* Rb<sub>4</sub>K<sub>4</sub>SeS<sub>3</sub> in Pm: DFT-PBEsol hole mass (harmonic mean over directions) 1.525 m_e, shear modulus (Hill average) 9.77 GPa, Young's modulus (Hill average) 25.10 GPa, highest zone-centre vibration of the computed cell 189.8 cm⁻¹, energy of mixing from RbKS and RbKSe in the Pnma structure 1.886 meV/atom, Poisson's ratio (Hill average) 0.285
* RbZnCdBO3Cl2 in R3: MACE-MPA-0 (machine-learned potential) volume 24.0 Å³ per atom
* LaIr in Cmcm: DFT-PBEsol electron-phonon coupling constant λ 0.155, electrons' mean free path at 300 K 16.50 nm
* Pb2GeSi2 in R-3m: DFT-PBEsol formation energy 0.27 eV per atom
* AgInSe<sub>2</sub>O<sub>8</sub> in C2/m: PET-MAD-S 1.6 (machine-learned potential) bulk modulus 32 GPa
* rhombohedral Al<sub>4</sub>C<sub>3</sub> in R-3m, -1.5% uniaxial strain along [1-100], other dimensions held: DFT-r2SCAN calculated band gap 1.55 eV [observed: unstrained Al4C3 (R-3m): band gap 3.0 eV (approximate value)]
* WV4C5 in P-6m2, on the lattice of WMo4C5: mBEEF density of states within about 0.2 eV of the Fermi level 0.315 states/eV per atom, spin polarisation near the Fermi level -1.07 %, largest spin moment on one atom 1.017 μB
* GaIn4As3P2 in R3m: DFT-r2SCAN calculated band gap 0.19 eV
* Mg<sub>2</sub>Cd<sub>2</sub>HgTe<sub>5</sub> in R3m, at 4.5 GPa: PET-MAD-S 1.6 (machine-learned potential) volume 31.4 Å³ per atom
* Mo<sub>2</sub>N in Pnnm: DFT-r2SCAN electron-phonon coupling constant λ 0.967, electrons' mean free path at 300 K 2.387 nm
* Cd<sub>4</sub>SnSSe<sub>4</sub> in R3m: DFT-r2SCAN formation energy -0.62 eV per atom
* Mg2Cd2Zn2Se5S in C2: SevenNet-0 (machine-learned potential) formation energy -0.87 eV per atom
* PbReF<sub>6</sub> in R-3: MACE-MPA-0 (machine-learned potential) volume 20.9 Å³ per atom
* MoFe2Ni in P4/mmm, at 2.5 GPa: DFT-r2SCAN (remark: doubtful) density of states within about 0.2 eV of the Fermi level 0.674 states/eV per atom, mean Fermi velocity 3.306 10⁵ m/s, spin polarisation near the Fermi level -7.47 %, largest spin moment on one atom 1.910 μB
* Cd2ZrO4 in Pbam: DFT (LDA) (remark: doubtful: it includes the strain energy of another functional's geometry) formation energy -2.32 eV per atom
* NaO2F2 in C2/m: DFT (LDA) lowest optical phonon at the zone centre (negative if imaginary) 60.77 cm⁻¹
* RbGeH<sub>3</sub> in R3m, on the lattice of CsGeH3: DFT-r2SCAN (remark: without LO-TO splitting) highest zone-center phonon frequency 1722 cm⁻¹
* NbWO4 in P-421m: DFT-HSE06 (remark: doubtful: it includes the strain energy of another functional's geometry) formation energy -2.20 eV per atom
* TiTaCu<sub>2</sub> in P-6m2: r2SCAN+SOC volume 14.8 Å³ per atom
* ZnSc2SeS3 in Cm: DFT-PBEsol volume 24.9 Å³ per atom
* Zn<sub>2</sub>Cu in P4/nmm: DFT-PBEsol volume 12.9 Å³ per atom
* Ba3PdO4 in I4/mmm: DFT-HSE06 (remark: doubtful) mean electron effective mass 1.01 electron masses
* Rb<sub>2</sub>Ga<sub>2</sub>SiGe in P-6m2, +3% biaxial strain in the (0001) plane: DFT-r2SCAN volume 31.1 Å³ per atom
* Mg2Cd3ZnO6 in C2: SevenNet-l3i5 (machine-learned potential) transverse speed of sound in a polycrystal 2.241 km/s, elastic Debye temperature 288.8 K